First-principles data

monoclinic Pt4InSb (platinum indium antimonide) (C2/m) | PET-OMAD-S (machine-learned potential) (remark: without LO-TO splitting) | top zone-centre optical mode: 214 1/cm